Simulation summary

Q: What does PBEsol give for Cd4SSeTe2 in P4/mmm, #123 (remark: doubtful)?
A: The density of states within about 0.2 eV of the Fermi level is 0.291 states/eV per atom.

Q: What does LDA give for diamond-cubic tin?
A: The density of states within about 0.2 eV of the Fermi level is 0.062 states/eV per atom, the shear modulus (Hill average) is 23.54 GPa, the Young's modulus (Hill average) is 60.21 GPa, the elastic constant C11 is 67.17 GPa, the elastic constant C12 is 34.60 GPa and the elastic constant C44 is 30.12 GPa.
Experiment gives Sn (Fd-3m) a C11 of 69 GPa (semiconducting form), a C12 of 29.3 GPa (gray tin) and a C44 of 36.2 GPa (semiconducting form). Experiment gives Sn (I41/amd) a shear modulus of 18.4 GPa (cast) and a Young's modulus of 55 GPa (polycrystal, rolled).

Task: estimate the PBEsol result for PtAgCuAl in Pmmm.
Answer: density of states within about 0.2 eV of the Fermi level 0.370 states/eV per atom and mean Fermi velocity 6.966 10⁵ m/s

Q: What does PBEsol give for NbVSi2 in Pmmm?
A: The density of states within about 0.2 eV of the Fermi level is 0.642 states/eV per atom and the mean Fermi velocity is 4.944 10⁵ m/s.

Q: What does AM05 give for WMoN2 in P3m1 (+1.5% biaxial strain in the (11-20) plane)?
A: The density of states within about 0.2 eV of the Fermi level is 0.655 states/eV per atom, the energy relative to the unstrained cell is 7.528 meV/atom and the mean in-plane stress, positive in tension is 6.674 GPa.

Q: What does PBEsol give for titanium nitride (+1.6% biaxial strain in the (111) plane)?
A: The density of states within about 0.2 eV of the Fermi level is 0.417 states/eV per atom, the mean Fermi velocity is 7.058 10⁵ m/s, the energy relative to the unstrained cell is 8.177 meV/atom and the mean in-plane stress, positive in tension is 8.838 GPa.

Task: estimate the PBE result for NNbTa in P3m1, #156.
Answer: density of states within about 0.2 eV of the Fermi level 0.400 states/eV per atom and mean Fermi velocity 6.224 10⁵ m/s

Q: What does PBEsol+SOC give for Ti2SeS in P-6m2?
A: The density of states within about 0.2 eV of the Fermi level is 0.545 states/eV per atom and the mean Fermi velocity is 2.469 10⁵ m/s.